First-principles data

* TaIrCo (space group P63/mmc), (10-10) surface, 3.7 Å film: HSE computed electronic band gap 0.00 eV